r²SCAN gives Rh2NbGa (I4/mmm) a ΔE_f of -0.7 eV atom⁻¹.
r2SCAN+U gives CuMg11Ni12O24 (P-1) a ΔE_f of -2.1 eV atom⁻¹.
HSE06 predicts that MgCs₂SiS₄ (P2/c) has a ΔE_f of -1.3 eV atom⁻¹.
PBEsol predicts that Zr₅CTe₃ (Pnma) has a ΔE_f of -0.8 eV atom⁻¹.
r²SCAN gives InAu₆CuNi (P1) a ΔE_f of 0.0 eV atom⁻¹.
r2SCAN+rVV10 gives Nb₂SnInS₄ (R3̄m) a ΔE_f of -1.0 eV atom⁻¹.
r2SCAN+rVV10 gives NdSI (Pca2₁) a ΔE_f of -2.1 eV atom⁻¹.
r²SCAN predicts that Al₄Ga₂Ru (Cmcm) has a ΔE_f of -0.3 eV atom⁻¹.
r²SCAN gives TiBi₆F₂₂ (P1̄) a ΔE_f of -2.8 eV atom⁻¹.
r²SCAN gives AlRe₅WV₃ (I4/mmm) a ΔE_f of -0.3 eV atom⁻¹.
HSE06 gives Ra2Ba2O(O2)3 (P4/mmm) a ΔE_f of -1.9 eV atom⁻¹.
r²SCAN predicts that Sn₄Ru₅Nb₄ (P4̄3m) has a ΔE_f of -0.3 eV atom⁻¹.
r2SCAN+U gives Ni(HCO3)2 (Pbca) a ΔE_f of -1.3 eV atom⁻¹.
r2SCAN+rVV10 gives In₇GeCAs₇S₃₂ (P1) a ΔE_f of -0.2 eV atom⁻¹.
r²SCAN gives GdKSiO₄ (Pnma) a ΔE_f of -3.1 eV atom⁻¹.
r²SCAN gives Lu₂Te₃ (Fddd) a ΔE_f of -1.6 eV atom⁻¹.
r2SCAN+rVV10 predicts that BiTl₃O₃ (P1̄) has a ΔE_f of -0.9 eV atom⁻¹.
r²SCAN predicts that BaAu4Zn6 (P-6m2) has a ΔE_f of -0.4 eV atom⁻¹.
rev-vdW-DF2 predicts that Sn₂BaAs₂ (R3̄m) has a ΔE_f of -0.6 eV atom⁻¹.
r²SCAN predicts that RbKSi2 (P23) has a ΔE_f of -0.1 eV atom⁻¹.
HSE06 predicts that Nd₃La₅O₁₂ (I2₁3) has a ΔE_f of -3.5 eV atom⁻¹.
r²SCAN predicts that YSc15SnSi15O56 (P1) has a ΔE_f of -3.3 eV atom⁻¹.
r²SCAN predicts that TaLu₃O₇ (C222₁) has a ΔE_f of -3.7 eV atom⁻¹.
HSE06 predicts that InScO₃ (R3̄) has a ΔE_f of -2.6 eV atom⁻¹.
r2SCAN+rVV10 predicts that B2TeF6 (P21) has a ΔE_f of -2.6 eV atom⁻¹.
r²SCAN gives Au₇NiCa₄ (P1) a ΔE_f of -0.7 eV atom⁻¹.
r²SCAN gives Be₄₉C₁₇N₁₀ (Cm) a ΔE_f of -0.5 eV atom⁻¹.
r²SCAN gives PdMg₂Li (Fm3̄m) a ΔE_f of -0.5 eV atom⁻¹.
r2SCAN+rVV10 predicts that BeSO₄ (R3̄) has a ΔE_f of -2.0 eV atom⁻¹. As measured, BeSO4 (I-4) has a formation enthalpy of -286 kcal/mol (298 K).
r2SCAN+rVV10 predicts that BiLi₂SbSe₄ (R3̄m) has a ΔE_f of -0.8 eV atom⁻¹.
r²SCAN gives olivine-type ScLiSiO₄ a ΔE_f of -3.2 eV atom⁻¹.
r²SCAN predicts that LaNiGa3 (Cmmm) has a ΔE_f of -0.5 eV atom⁻¹.